First-principles data

crystal  symmetry  system  functional  remark  result
hexagonal AlN  P63mc, #186  30° Shockley partial on (0001), Burgers vector 1/3⟨1-100⟩, line along ⟨11-20⟩, glide plane (0001), core structure: Al core: glide set, with its core atoms paired along the line; N core: glide set, unreconstructed, dipole array with cores 14 Å apart  DFT-r2SCAN  not checked against measurements  elastic energy prefactor Kb²/(4π) of the dislocation line 0.226 eV/Å; excess volume per unit length, mean of the Al and N cores 1.7 Å³/Å
cubic AlSb  F-43m, #216  screw-oriented perfect dislocation, Burgers vector b = 1/2⟨110⟩, ξ = ⟨110⟩, lowest-energy core configuration among those tried, dipole supercell, d_core–core = 21 Å  DFT-r2SCAN  not checked against measurements  elastic energy prefactor Kb²/(4π) of the dislocation line 0.290 eV/Å; dislocation formation volume per unit length 2.7 Å³/Å